Computed values

LAK on r²SCAN geometries predicts that an In atom (bonded to 5 O; to 6 O without the defect; 2.52 Å from the defect) at an O vacancy holding one H (charge +1; as H on metal; the missing O was bonded to 1 In and 2 Ga; nearest metals Ga at 2.1 Å, In at 2.5 Å, Ga at 2.6 Å, Ga at 3.2 Å and Ga at 3.4 Å) in a-In–Ga–Zn–O with cation ratio In:Ga:Zn = 1:4:1 (remark: such values missed their lab check, which had only other elements; a learned potential made the glass) has a ¹¹⁵In quadrupole coupling C_Q (eQV_zz/h) of 278 MHz.